Computed values

monoclinic Zr₃HfMg₂N₆ [C2] was studied in r2SCAN, where its formation enthalpy equals -1.72 eV/atom. monoclinic AlZr₅Si₂N [C2/c] was studied in r2SCAN, where its formation enthalpy equals -1.04 eV/atom. Within PBEsol, LiAuGa [P63/mmc] is found to have a formation enthalpy of -0.50 eV/atom. trigonal disilicon tritelluride [P3̄] was studied in HSE06, where its formation enthalpy equals -0.15 eV/atom. In the lab, Si2Te3 (P-31c) shows a formation enthalpy of -18.6 kcal/mol (298 K).